DFT results

Compound, Symmetry, Case, Method, Remark, Surface energy σ [J/m²], measured
Mo3W2, "C2/m, #12", "(100)-oriented surface, 6.5 Å slab", PBE, -, 3.16, -
AlInN2, "P3m1, #156", "(11-20)-oriented surface, 8.3 Å slab", PBE, doubtful: it includes the strain energy of another functional's geometry, 1.40, -
MgTe, "F-43m, #216", "(110)-oriented surface, 20.7 Å slab", rSCAN, doubtful: it includes the strain energy of another functional's geometry, 0.37, -
WTa5C6, "Cmmm, #65", "(010)-oriented surface, 6.7 Å slab", PET-OMAD-S (machine-learned potential), -, 1.58, -
Heusler AlAu2Mn, -, "(110)-oriented surface, 6.8 Å slab", PBE, -, 0.96, -
TiHfGe2Si2, "C2, #5", "(100)-oriented surface, 4.4 Å slab", RPBE, doubtful: it includes the strain energy of another functional's geometry, 1.12, -
rutile TiO2, P42/mnm, "(100) surface, 13.9 Å film", PBEsol, doubtful: it includes the strain energy of another functional's geometry, 0.78, "TiO2 (rutile, P42/mnm): mean surface energy 2.2 J/m² (anhydrous surface)"
Al2GaP2As, "P3m1, #156", "(11-20)-oriented surface, 3.9 Å slab", PBEsol, -, 0.71, -
cubic CsI, -, "(110)-oriented surface, 16.5 Å slab", r2SCAN, doubtful: it includes the strain energy of another functional's geometry, 0.14, -
PtIr3, "Pmmn, #59", "(010)-oriented surface, 7.7 Å slab", PET-OMAD-S (machine-learned potential), -, 2.79, -
AgCu2Sn, Cmcm, "(001) surface, 11.0 Å film", PBE, doubtful: it includes the strain energy of another functional's geometry, 0.63, -
RbCsSiBrI5, "Imm2, #44", "(010)-oriented surface, 4.0 Å slab", PBEsol, -, 0.10, -
zinc-blende AlN, -, "(110)-oriented surface, 4.6 Å slab", PBE+D3(BJ), doubtful: it includes the strain energy of another functional's geometry, 2.84, -
orthorhombic MgSiN2, "Pna2_1, #33", "(100)-oriented surface, 7.9 Å slab", PBEsol+D3, doubtful: it includes the strain energy of another functional's geometry, 2.43, -
Nb2AsP, "Imm2, #44", "(100)-oriented surface, 6.8 Å slab", PET-OMAD-S (machine-learned potential), -, 2.48, -
fergusonite NbYO4, -, "(010)-oriented surface, 5.5 Å slab", PBE, doubtful: it includes the strain energy of another functional's geometry, 1.16, -
SnHf, "R-3m, #166", "(11-20)-oriented surface, 11.2 Å slab", PET-MAD-S 1.6 (machine-learned potential), -, 1.34, -
IrPtGe2, Pmc21, "(010) surface, 6.3 Å film", PET-MAD-S 1.6 (machine-learned potential), -, 1.76, -
InN, -, "(11-20)-oriented surface, 5.4 Å slab", PBE, -, 1.30, -
Al2InLu2As, "Amm2, #38", "(010)-oriented surface, 8.4 Å slab", PBE, -, 0.62, -
Hg4CdTe5, "R3m, #160", "(11-20)-oriented surface, 4.6 Å slab", PET-MAD-S 1.6+D3(BJ) (machine-learned potential), -, 0.27, -
AlGaN2, "P3m1, #156", "(11-20)-oriented surface, 9.5 Å slab", PET-MAD-S 1.6 (machine-learned potential), -, 2.18, -
GeSc2Se2Te2, Imm2, "(010) surface, 8.6 Å film", LDA, doubtful: it includes the strain energy of another functional's geometry, 0.44, -
Ta2WMo2, C2/m, "(100) surface, 13.1 Å film", PBE, -, 2.95, -
Ca2N, R-3m, "(11-20) surface, 8.9 Å film", LDA, doubtful: it includes the strain energy of another functional's geometry, 0.94, -
wurtzite CuCl, "P6_3mc, #186", "(11-20)-oriented surface, 3.8 Å slab", PET-OMAD-S+D3(BJ) (machine-learned potential), -, 0.35, -
TiTaSi2, P-6m2, "(11-20) surface, 7.3 Å film", PET-OMAD-S (machine-learned potential), -, 1.97, -
CaNi2Si2, I4/mmm, "(100) surface, 4.0 Å film", LDA, doubtful: it includes the strain energy of another functional's geometry, 1.62, -
AlGa4Sb5, "Imm2, #44", "(100)-oriented surface, 4.4 Å slab", PBE, -, 0.39, -
CrF2, "P2_1/c, #14", "(001)-oriented surface, 4.7 Å slab", r2SCAN, doubtful: it includes the strain energy of another functional's geometry, 0.95, -
delta-Ni2Al3, -, "(0001)-oriented surface, 9.7 Å slab", LDA, doubtful: it includes the strain energy of another functional's geometry, 1.90, -
ZnSiP2, R3m, "(11-20) surface, 5.7 Å film", PBE, doubtful: it includes the strain energy of another functional's geometry, 0.62, -